First-principles data

ordered Ni2Ge0.75Si0.25 [#187] / r2SCAN / average volume per atom 11.3 A^3/atom
In2Sc2YN5 [#166], (0001) plane strained biaxially by -1.5%, remaining dimensions unchanged / PBE / average nearest-neighbor distance 2.300 angstrom / distance from nitrogen to the closest atom in its first coordination shell 2.258 angstrom / longest N–neighbour distance in the first coordination sphere 2.348 angstrom